Computed values

Calculations on monoclinic SnPb3S3Se (Cm) with HSE06 hybrid DFT (remark: doubtful: it includes the strain energy of another functional's geometry) yield an energy of mixing from Pb4S3Se and Sn4S3Se in the C2/m structure of 8.600 meV/atom.